compound; symmetry; system; method; remark; result
WZrS3Te; P-6m2; -; PBE+D3(BJ); -; E_form -0.93 eV atom⁻¹
GeSi2O6; C2; -4.5% biaxial strain in the (001) plane, other dimensions held; HSE06@PBE; -; calculated band gap 6.83 eV
TiHfSi2; Cmmm; -; DFT-PBEsol; doubtful; average Fermi velocity 4.043 10⁵ m/s
AlYN2; P4/mmm; -; GW (G0W0@PBE); -; calculated smallest valence-to-conduction band gap at the same k-point 0.911 eV